DFT results

Compound	Symmetry	System	Theory	GH [GPa]	Isotropic Young's modulus in the Voigt–Reuss–Hill (VRH) scheme [GPa]	VRH Poisson's ratio	Speed of sound (longitudinal, polycrystalline) [km/s]	vt (polycrystal) [km/s]
P₃Rb₂	Fmmm, no. 69	cell parameters taken from Rb₂As₃	GGA-PBE	5.29	12.71	0.202	2.453	1.499